LAK on r²SCAN geometries run on cubic diamond (Fd-3m) with 1.56% substitution of C by Te (dopant density 2.8×10²¹ cm⁻³), regular array of uncharged dopant atoms, r2SCAN-optimized cell of the undoped host, site point group 3m, spin-orbit effects omitted (remark: not checked against measurements; another form is close in energy, and other methods may prefer it) finished: mean energy of the Te p level in the conduction band above the valence band edge = 5.48 eV, bottom of the Te p level in the conduction band (above the valence band edge) = 4.96 eV, upper edge of the Te p states within the conduction band, referred to the VBM = 5.79 eV, Te p-level occupancy in the conduction band = 0.0 %, share on Te of the Te p level in the conduction band = 32 %